TcH2 (Fm-3m, no. 225) by r2SCAN → heat of formation 0.16 eV per atom
Fe3Sb (I4/mmm, no. 139) by r2SCAN → heat of formation 0.14 eV per atom
MgAlSi (Pnma, no. 62) by r2SCAN → heat of formation -0.02 eV per atom
MgHg2 (Pnma, no. 62) by PBE → heat of formation -0.14 eV per atom; vs measured: MgHg2 (I4/mmm): formation enthalpy = -60.5 kJ/mol (298 K, Knudsen effusion mass spectrometry)
ZrCuAl (Imma, no. 74) by r2SCAN → heat of formation -0.46 eV per atom
EuSi3 (I-4m2, no. 119) by r2SCAN → heat of formation -0.19 eV per atom
LiMnTe2 (Cm) by r2SCAN → heat of formation -0.61 eV per atom
CsVO2F2 (Amm2, no. 38) by r2SCAN → heat of formation -2.85 eV per atom
UBN2 (P21/m, no. 11) by r2SCAN → heat of formation -1.14 eV per atom
Zr6CoBi2 (P-62m, no. 189) by r2SCAN → heat of formation -0.40 eV per atom
CsSO3F (R3m) by HSE06 → heat of formation -1.90 eV per atom
GdO(OH) (R-3m) by r2SCAN+rVV10 → heat of formation -2.80 eV per atom
Ba2NiSbO6 (R-3m, no. 166) by r2SCAN → heat of formation -2.18 eV per atom
Cd3Hf2O7 (Cmc21, no. 36) by HSE06 → heat of formation -2.32 eV per atom
ThOs2Sn (Fm-3m, no. 225) by r2SCAN → heat of formation 0.12 eV per atom
Ca9Ag2Zn7 (P2/m) by r2SCAN → heat of formation -0.20 eV per atom
Li3MgNbO5 (Cm) by r2SCAN+U → heat of formation -2.75 eV per atom
DyMg7 (Fm-3m), no spin by PBE → heat of formation 0.03 eV per atom
NaRuTeO6 (P2/c, no. 13) by r2SCAN+rVV10 → heat of formation -1.29 eV per atom
Sn3Br2Cl4 (Amm2) by optB86b-vdW → heat of formation -1.05 eV per atom
Rb3YF6 (I4/mmm) by r2SCAN → heat of formation -3.46 eV per atom
Ca2Fe2O5 (Ima2, no. 46) by r2SCAN+rVV10 → heat of formation -2.47 eV per atom; vs measured: Ca2Fe2O5 (Pnma): formation enthalpy = -511.3 kcal/mol (298 K)
KMgAs (P4/nmm, no. 129) by r2SCAN → heat of formation -0.86 eV per atom
Si3H3(NH2)NCl5 (P1, no. 1) by r2SCAN+D4 → heat of formation -0.88 eV per atom